DFT results

| formula | symmetry | case | method | remark | result |
|---|---|---|---|---|---|
| TiTaO4 | I-4m2 | - | MACE-MPA-0 (machine-learned potential) | without LO-TO splitting | top zone-centre optical mode 484 1/cm |
| TaWMo2P4 | Pmm2 | +1.6% biaxial strain in the (001) plane, other dimensions held | RPBE | - | calculated VBM–CBM gap 0.00 eV |
| In7P6As | R3m | +1.6% biaxial strain in the (0001) plane | PBEsol | - | strain perpendicular to the (0001) plane -0.948 % |
| hafnium tin sulfide (HfSnS4) | P-4m2, no. 115 | - | PBEsol | - | theoretical density 5.641 g/cm^3; average nearest-neighbor distance ⟨d_NN⟩ 2.500 Å; cell length a 4.327 Å; lattice parameter c 6.689 Å; average distance from the Sn site to its 4 nearest neighbors 2.540 Å |